Calculated properties

Crystal	Space group	System	Theory	Remark	Result
Ga3AlP4	No. 215	Ni dopant on a Ga site (NiGa), an ordered alloy	DD-RSH-CAM	this method missed its lab check on levels	zero-phonon line for electron capture in charge state 0 2.16 eV; E_rel (e⁻ capture at q = 0) 0.14 eV; average phonon energy ⟨ħω⟩ for electron trapping at a defect of charge 0 39 meV; lower bound on the electron–phonon coupling strength (Huang–Rhys S) for electron capture at defect charge 0 3.6; classical energy barrier to non-radiative electron capture by the defect in charge state 0 7.26 eV; luminescence peak if a centre of charge 0 captures an electron radiatively 2.02 eV
aqueous Al-O scission with H2O2 as the etching species (no O-O cleavage, Al(OH)F(H2O)-OAl(OH)2(H2O) cluster for Al2O3)	-	3 further explicit waters, etchant at 1 mol/L, a path on which the metal first binds the new group	r2SCAN-D4/SMD//B3LYP-D4	this method missed its lab check; the change with temperature is unreliable; the metal has fewer neighbors than in many solids, so may react far more easily than its film; the metal may hold too few waters; ωB97M-V's barriers on metals are below measured ones; forms with a further bridge, which can be much lower, were left out	log10 of the reaction rate per bond in 1/s from the Eyring equation at 80 °C with 1 M etchant 6.0
ferroelectric o-phase (Pca21) ZrO2 (001) layer between two grounded Ti-terminated TiN (111) contacts	-	8 cation planes thick, rock-salt TiN strained to fit the film, abrupt single-domain model, polarization counted from cubic fluorite, with 1/2 O removed and 1/2 N added for each outermost cation at its top interface, at the top electrode	spin-polarized r2SCAN+rVV10 on geometries relaxed without spin	the same calculation in r2SCAN+rVV10 missed its lab check; a band edge is near the Fermi level in r2SCAN+rVV10, so carriers may spill into the film; electrons in the film probably pin an interface's barrier; includes any change in the interface's bonding	change in electron Schottky barrier height on polarization reversal (P away from minus toward the electrode) 0.76 eV
clean (10-10)-oriented GaN surface	-	C atom (bonded to 3 H and Ga; one of 3 alike) of intact adsorbed GaMe3, coverage 1.01 per nm²	HSE06 ΔSCF on r2SCAN+rVV10 geometries	not checked against measurements; at best metastable, as a reacted form is lower	shift in carbon 1s binding energy from that of carbon bonded to 3 H and Ga in trimethylgallium vapour -1.62 eV
AlAs	-	complex of a missing As atom and a Si dopant on an Al site (VAs–SiAl), in its lowest form at each charge	HSE06	not checked against measurements	ΔE^f (q = 0, hydrostatic, ΔV/V_0 = -1.5%) -182 meV; ΔE^f (q = 0, hydrostatic, ΔV/V_0 = +1.5%) 158 meV; E_f(ε) − E_f(0) for charge state q = 0, biaxial strain ε = +2% in the (001) plane, most favorable orientation 166 meV; formation enthalpy change of the defect in charge state 0 with uniaxial loading along [110] to +1% strain, preferred orientation -11 meV
RuTi	No. 221	Y dopant on a Ru site (YRu)	PBEsol on r2SCAN geometries	not checked against measurements; may not be converged with the cell's size	Y impurity formation energy, referenced to bulk Y and bulk Ru 4.20 eV
H3O⁺-driven hydrolytic Si–C bond breaking in aqueous solution for SiF3–C6H5, a cluster model of an unexposed or plasma-treated low-k film	-	3 further explicit waters, etchant at 1 mol/L, associative path	ωB97M-V/SMD//B3LYP-D4	this method missed its lab check; probably too high, as the hydronium must stay beside the bond	E_elec(RC) rel. to isolated reactants -27.5 kJ/mol; electronic energy ΔE of the first TS (formation of the silicon-oxygen bond) with the isolated reactants as zero -13.9 kJ/mol; ΔE_elec of the intermediate (adduct) vs. separated reactants -23.0 kJ/mol; ΔE‡_elec (separated reactants → TS2, Si–C bond rupture, 2 × H transfer) 87.7 kJ/mol; electronic energy of the post-reaction complex with respect to the separated reactants -111.1 kJ/mol
aqueous oxidation of the Si-B bond of SiH2(OH)-BH3⁻ (a cluster model of boron-doped silicon) by H2O2 with NH3	-	3 further explicit waters, etchant at 1 mol/L, its parts already together, an alternative to the lowest path found, multistep oxidation	LC-ωPBE-D3(BJ)/SMD//B3LYP-D4	this method missed its lab check	overall free-energy barrier ΔG‡ (25 °C, largest climb from the reactants or any earlier minimum) 132.5 kJ/mol